Simulation summary

Within r2SCAN, an H atom (neighbours In at 1.86 Å (which has 4 O); nearest O at 2.43 and 2.69 Å) with the most spin in its sphere at interstitial H (charge 0; as H on metal; nearest metals In at 1.9 Å, Ga at 2.5 Å, In at 3.0 Å, Zn at 3.2 Å and In at 3.3 Å) in amorphous indium gallium zinc oxide with an atomic ratio of In:Ga:Zn = 2:1:1 (remark: a learned potential made the glass; the structure isn't a minimum in HSE06; this form is never the stable one in HSE06) is found to have a s-orbital spin population in the atom's PAW sphere of 0.173 electrons.

Within r2SCAN, an In atom (neighbours O at 2.07, 2.10, 2.20, 2.26 and 2.31 Å; nearest metal Zn at 3.18 Å; 5.22 Å from the defect) at an O vacancy (charge +1; the missing O was bonded to 1 Ga and 3 Zn; nearest metals Ga at 1.8 Å, Zn at 1.9 Å, Zn at 2.4 Å, Zn at 2.4 Å and Zn at 3.3 Å) in amorphous indium gallium zinc oxide with an atomic ratio of In:Ga:Zn = 2:1:3 (remark: a learned potential made the glass; it may ionize in a larger cell; this form is never the stable one in HSE06) is found to have a s-orbital spin population in the atom's PAW sphere of 0.002 electrons, a p-orbital spin population in the atom's PAW sphere of 0.001 electrons and a l = 2 spin population in the atom's PAW augmentation sphere of 0.000 electrons.

Within HSE06 on r²SCAN geometries, an In atom (neighbours O at 2.02, 2.06, 2.15, 2.15 and 2.34 Å; nearest metal Ga at 3.11 Å; 4.47 Å from the defect) at an O vacancy (charge +1; the missing O was bonded to 1 Ga and 3 Zn; nearest metals Ga at 1.8 Å, Zn at 2.5 Å, Zn at 2.5 Å, Zn at 2.7 Å and Zn at 3.7 Å) in InGaZnO4 (amorphous, low density, 5.24 g/cm³) (remark: a learned potential made the glass; this form is never the stable one in HSE06) is found to have a s-orbital spin population in the atom's PAW sphere of 0.003 electrons, a p-orbital spin population in the atom's PAW sphere of 0.003 electrons and a l = 2 spin population in the atom's PAW augmentation sphere of 0.001 electrons.

Within LAK on r²SCAN geometries, an In atom (neighbours O at 2.07, 2.13, 2.16, 2.29, 2.34, 2.35 and 2.63 Å; nearest metal In at 3.20 Å; 5.88 Å from the defect) at an O vacancy (charge +1; the missing O was bonded to 2 In, 1 Ga and 1 Zn; nearest metals Zn at 1.6 Å, In at 1.9 Å, In at 2.4 Å, Ga at 2.6 Å and Ga at 3.7 Å) in amorphous indium gallium zinc oxide with an atomic ratio of In:Ga:Zn = 2:3:1 (remark: a learned potential made the glass; it may ionize in a larger cell; this form is never the stable one in HSE06) is found to have a s-orbital spin population in the atom's PAW sphere of 0.002 electrons, a p-orbital spin population in the atom's PAW sphere of 0.001 electrons and a l = 2 spin population in the atom's PAW augmentation sphere of 0.000 electrons.